DFT results

| Formula | Space group | Case | Theory | Remark | Result | observed |
|---|---|---|---|---|---|---|
| Cs3TaO4 | I-42m | - | HSE06 hybrid DFT | - | average volume per atom 27.9 A^3/atom | - |
| trigonal InGa2TeSe2 | P3m1 | (0001) in-plane biaxial strain of -2% | PET-OMAD-S+D3(BJ) (machine-learned potential) | - | strain energy per atom 6.414 meV/atom; mean in-plane stress (negative in compression) -2.038 GPa | - |
| monoclinic Cr2ZrTiN4 (chromium zirconium titanium nitride) | C2/m | uud spin arrangement | DFT (PBEsol) | - | magnetization M 0.05 Bohr magnetons per atom | - |
| cubic MoCu3 intermetallic | Pm-3n | - | MACE-MPA-0 (machine-learned potential) | - | E_f 0.49 eV atom⁻¹ | - |
| MgCdPt3Si | R3m | - | HSE06 hybrid DFT | - | density of states within about 0.2 eV of the Fermi energy 0.158 states/eV per atom | - |
| InSbF6 | C2/m | - | HSE06 hybrid DFT | doubtful: the cell may not be fully relaxed | shortest bond length from In to its first coordination sphere 2.089 Å; distance from indium to the furthest atom in its first coordination sphere 2.090 Å | - |
| tetragonal Rb2ZnSnTe4 (rubidium zinc tin telluride) | I-42m | uniaxial strain ε = -1.5% along [001] | sX-LDA | - | calculated bandgap energy 1.26 eV | - |
| rhombohedral Sc3Hf2N4 (scandium hafnium nitride) | R-3m | uniaxial strain ε = -1% along [0001] | r2SCAN+D3(BJ)-ATM | - | density of states within about 0.2 eV of the Fermi energy 0.316 states/eV per atom; strain energy per atom 1.227 meV/atom; uniaxial stress (tension positive) -3.152 GPa | - |
| RbPrSe2 | R-3m | at 2 GPa | mBEEF | - | mean carrier speed at the Fermi energy 0.674 10⁵ m/s; spin polarization around the Fermi energy 100 %; maximum spin magnetic moment on a single atom 1.952 μB | - |
| Pd2AuCuSn4 | P-3m1 | - | LAK | doubtful | density of states within about 0.2 eV of the Fermi energy 0.338 states/eV per atom | - |
| trigonal Sn3SeTe2 | P-3m1 | 17% unlike-species pairs, P-3m1 ordering | DFT (PBEsol) | - | relative energy vs. the P-3m1 ordering with 33% heteroatomic pairs 1.036 meV/atom | - |
| orthorhombic LuScNb2Si2 (lutetium scandium niobium silicide) | Ima2 | - | r2SCAN+SOC | - | density of states within about 0.4 eV of the Fermi energy 0.680 states/eV per atom | - |
| rhombohedral YSiO | R-3m | - | HSE06 hybrid DFT | - | calculated bandgap energy 1.16 eV | - |
| orthorhombic CaRhIn intermetallic | Pnma | - | r2SCAN meta-GGA | - | Debye temperature ΘD from the average sound velocity 234.8 K | - |
| Ca2Cu2BiSb | P-4m2 | - | DFT (PBEsol) | - | average volume per atom 22.9 A^3/atom | - |
| monoclinic Mg4MnCd3S4Te4 | Cm | uniaxial strain ε = +1.5% along [010] | TASK | - | maximum spin magnetic moment on a single atom 4.548 μB | - |
| monoclinic Rb2PuO2Cl4 | C2/m | - | DFT (PBEsol) | - | magnetization M 0.22 Bohr magnetons per atom | - |
| tetragonal CaSn2Cd3O6 (calcium tin cadmium oxide) | P4mm | - | DFT-LDA | - | E_f -1.47 eV atom⁻¹ | - |
| HfNb2Cu | P4/mmm | - | DFT (PBEsol) | - | density of states within about 0.2 eV of the Fermi energy 0.896 states/eV per atom | - |
| monoclinic Cs4Se2TeS3 | Cc | 38% unlike-species pairs, P1 ordering | r2SCAN meta-GGA | - | average volume per atom 38.3 A^3/atom | - |
| In2O3 | Pbcn | +1.2% shear strain between [001] and [010] | TPSS | - | calculated minimum direct energy gap 1.034 eV | unstrained In2O3 (Ia-3): optical gap 3.7 eV |
| Cu2ZnTiS2Se2 | P1 | - | r2SCAN meta-GGA | - | average volume per atom 20.3 A^3/atom | - |
| C6F6 | P21/c | - | r2SCANh | - | calculated bandgap energy 4.43 eV | C6F6 (fluorographene): optical gap 3.8 eV (298 K, sheets dispersed in acetone, band-to-band emission peak, photoluminescence) |
| tetragonal TiFe2Cd intermetallic | P4/mmm | - | HSE06 hybrid DFT | doubtful | density of states within about 0.2 eV of the Fermi energy 0.440 states/eV per atom; spin polarization around the Fermi energy -29.57 %; maximum spin magnetic moment on a single atom 3.004 μB | - |